Computed values

Q: What does HSE06-D3//r2SCAN+rVV10 give for SiH3 adsorbed on Si(100)-(2×1), with one OH and one H on each dimer, and every OH on the same side of the row (coverage 0.85 per nm², reacted: SiOH4 (with OH from the surface, unbound)) (remark: not checked against measurements; other products may be lower)?
A: The reactive adsorption energy from the gas (negative if exothermic) is -1.17 eV.

Q: What does r2SCAN+rVV10 give for atomic N adsorbed on fluorinated rutile SnO2(110), with 4.7 terminal F and 4.7 bridging F per nm² (coverage 0.78 per nm², reacted: NF (with F from the surface, on Sn)) (remark: not checked against measurements; depends on the slab's thickness; other products may be lower)?
A: The reactive adsorption energy from the gas (negative if exothermic) is -0.48 eV.

Q: What does rev-vdW-DF2//r2SCAN+rVV10 give for Ta(NMe2)5 adsorbed on amorphous SiO2 with 4.1 OH per nm² (coverage 0.69 per nm², reacted: TaC10H31N5 (with H from the surface, on O)) (remark: the same calculation in r2SCAN+rVV10 missed its lab check; one small patch, and a learned potential made the glass; the surface is metastable, as it has a lower form; other products may be lower)?
A: The reactive adsorption energy from the gas (negative if exothermic) is -1.89 eV.

Q: What does HSE06-D3//r2SCAN+rVV10 give for SiMe3Cl adsorbed on bare monoclinic HfO2(-111) (coverage 0.76 per nm², reacted: split into SiC3H9 (on O) and Cl (on Hf), 1 Si-Cl bond opened) (remark: not checked against measurements; other products may be lower)?
A: The reactive adsorption energy from the gas (negative if exothermic) is -2.70 eV.

Q: What does rev-vdW-DF2//r2SCAN+rVV10 give for HF adsorbate on a bare m-ZrO2(001) slab (coverage 0.93 per nm², reacted: split into F (on Zr) and H (on O), 1 F-H bond opened) (remark: not checked against measurements; the surface is metastable, as it has a lower form)?
A: The reactive adsorption energy from the gas (negative if exothermic) is -2.71 eV.

Task: estimate the rev-vdW-DF2//r2SCAN+rVV10 result for SiHCl3 adsorbed on fluorinated β-Ga2O3(010), with 2.9 terminal F and 8.7 bridging F per nm² (coverage 0.73 per nm², reacted: split into SiHFCl2 (with F from the surface, on Ga) and Cl (on Ga), 1 Si-Cl bond opened) (remark: not checked against measurements; the surface is metastable, as it has a lower form; other products may be lower).
Answer: reactive adsorption energy from the gas (negative if exothermic) -1.39 eV

Q: What does RPBE-D3//r2SCAN+rVV10 give for MoO2Cl2 adsorbed on hydroxylated wurtzite ZnO(10-10), with 3.0 terminal OH, 3.0 bridging OH and 3.0 H2O per nm² (coverage 0.75 per nm², reacted: split into MoO3HCl (with OH from the surface, unbound) and Cl (on Zn), 1 Mo-Cl bond opened) (remark: not checked against measurements; other products may be lower)?
A: The reactive adsorption energy from the gas (negative if exothermic) is -1.42 eV.

Task: estimate the vdW-DF2 result for HCl adsorbed on bare Re(0001) (coverage 0.95 per nm², reacted: split into Cl (on Re) and H (on Re), 1 Cl-H bond opened) (remark: the same calculation in r2SCAN+rVV10 missed its lab check; other products may be lower).
Answer: reactive adsorption energy from the gas (negative if exothermic) -1.74 eV

Task: estimate the vdW-DF2 result for AlMe3 adsorbed on bare WC(0001), ending in W (coverage 1.14 per nm², reacted: split into AlC2H6 (on W) and CH3 (on W), 1 Al-C bond opened) (remark: the same calculation in r2SCAN+rVV10 missed its lab check; counts from the monomer, though the vapour can be largely dimers; other products may be lower).
Answer: reactive adsorption energy from the gas (negative if exothermic) -1.56 eV

Task: estimate the rev-vdW-DF2//r2SCAN+rVV10 result for AlCl3 adsorbed on bare β-Si3N4(0001) (coverage 0.67 per nm², reacted: split into Al (on N) and 3 × Cl (on Si), 3 Al-Cl bonds opened) (remark: not checked against measurements; counts from the monomer, though the vapour can be largely dimers; the surface is metastable, as it has a lower form; other products may be lower).
Answer: reactive adsorption energy from the gas (negative if exothermic) -5.33 eV

Task: estimate the rev-vdW-DF2//r2SCAN+rVV10 result for ZnEt2 adsorbed on bare AlN(10-10) (coverage 0.59 per nm², reacted: split into ZnC2H5 (on N) and C2H5 (on Al), 1 Zn-C bond opened) (remark: not checked against measurements; other products may be lower).
Answer: reactive adsorption energy from the gas (negative if exothermic) -2.46 eV

Q: What does HSE06-D3//r2SCAN+rVV10 give for atomic H adsorbed on Ge(111), with one H on each top Ge atom (coverage 0.80 per nm², reacted: H2 (with H from the surface, unbound)) (remark: not checked against measurements; other products may be lower)?
A: The reactive adsorption energy from the gas (negative if exothermic) is -1.44 eV.

Task: estimate the RPBE result for adsorbed H2Se on clean NiAl(110) (coverage 1.08 per nm², reacted: split into Se (on Al and Ni) and 2 × H (on Ni), 2 Se-H bonds opened) (remark: the same calculation in r2SCAN+rVV10 missed its lab check; other products may be lower).
Answer: reactive adsorption energy from the gas (negative if exothermic) -2.16 eV

Task: estimate the r2SCAN+rVV10 result for AlMe2Cl adsorbed on bare amorphous Al2O3 (coverage 0.90 per nm², reacted: split into AlC2H6 (on Al and O) and Cl (on Al), 1 Al-Cl bond opened) (remark: not checked against measurements; one small patch, and a learned potential made the glass; counts from the monomer, though the vapour can be largely dimers; other products may be lower).
Answer: reactive adsorption energy from the gas (negative if exothermic) -3.29 eV

Q: What does vdW-DF2 give for HNMe2 adsorbed on bare TiN(111), ending in Ti (coverage 1.08 per nm², reacted: split into C2H4N (on Ti) and 3 × H (on Ti), 2 C-H and 1 N-H bonds opened) (remark: the same calculation in r2SCAN+rVV10 missed its lab check; other products may be lower)?
A: The reactive adsorption energy from the gas (negative if exothermic) is -4.85 eV.

Q: What does ωB97M-V//r2SCAN+rVV10 give for XeF2 on the hydroxylated (111) surface of cubic bixbyite Y2O3, 3.1 bridging OH nm⁻² (coverage 0.52 per nm², reacted: split into Xe (on Y) and 2 × F (on Y), 2 Xe-F bonds opened) (remark: not checked against measurements; other products may be lower)?
A: The reactive adsorption energy from the gas (negative if exothermic) is -4.18 eV.